First-principles data

crystal  space group  case  experimental value  theory  remark  result
AgBi  Pmma  -  -  mBEEF  -  reflectance R at λ = 589 nm 69.06 %; extinction coefficient k at 589 nm 4.148; optical constant n at 193 nm 0.785; extinction coefficient k at 193 nm 1.965
B4NbTa  P6/mmm  superlattice with 2/2 periodicity  -  DFT-r2SCAN  -  formation energy -0.72 eV per atom
AuCs2CuSeTe  C2/m  superlattice with 2/2 periodicity  -  SOGGA  -  hole eff. mass (directional harmonic avg.) 0.485 m0
NiAs-type scandium monotelluride  P6_3/mmc  -  -  DFT (LDA)  doubtful: it includes the strain energy of another functional's geometry  formation energy -1.26 eV per atom
BaFeO6RuSr  R-3m  superlattice with 2/2 periodicity  -  DFT-HSE06  -  computed E_gap 1.48 eV
CoIrNb2Si2  P-4m2  superlattice with 1/1 periodicity  -  DFT (LDA)  -  G_Hill 102.7 GPa; Young's modulus (Voigt–Reuss–Hill average) 266.9 GPa; ν_VRH 0.299; polycrystalline longitudinal sound velocity 6.366 km s⁻¹; polycrystalline shear wave velocity 3.406 km s⁻¹; elastic Debye temperature θD 455.1 K
Ir3Nb2Ru3  P-3m1  superlattice with 2/2 periodicity  -  DFT-PBEsol  -  elastic Debye temperature θD 442.7 K
NbS4Ta  P-3m1  superlattice with 1/1 periodicity  -  PBEsol+DMFT  -  largest local d moment surviving at long times in the paramagnet 0.154 μB; max. instantaneous d moment 1.677 μB; ratio of the quasiparticle effective mass to the band mass 1.072
AlCoNbRu  F-43m  -  -  optB88-vdW  -  magnetic moment 0.23 μB per atom
Mo3Si2V3  R-3  superlattice with 2/2 periodicity  -  r²SCAN+SOC  -  formation energy -0.50 eV per atom
Al3CuSc2  P3m1  -  -  DFT-r2SCAN  -  formation energy -0.46 eV per atom
GePtSiSnSr  P4mm  superlattice with 1/1 periodicity  -  PET-OMAD-S (machine-learned potential)  -  formation energy -0.67 eV per atom
CdCsMgRbSb2  Pmm2  superlattice with 1/1 periodicity  -  DFT-r2SCAN  -  electron effective mass m* 0.18 m0
MoCoIr2  P4/mmm  -  -  MACE-MPA-0 (machine-learned potential)  -  G_Hill 187.2 GPa; Young's modulus (Voigt–Reuss–Hill average) 469.6 GPa; elastic stiffness constant C11 525.6 GPa; elastic stiffness constant C12 223.3 GPa; elastic stiffness constant C13 216.4 GPa; elastic stiffness constant C33 507.7 GPa
Co4GeMn2Si  P4/nmm  superlattice with 2/2 periodicity  -  PBEsol+DMFT  -  largest local d moment surviving at long times in the paramagnet 3.358 μB; max. instantaneous d moment 3.545 μB
zinc monoselenide (ZnSe)  Fm-3m  -  ZnSe (F-43m): band gap 2.69 eV (direct)  DFT-HSE06  -  computed E_gap 0.00 eV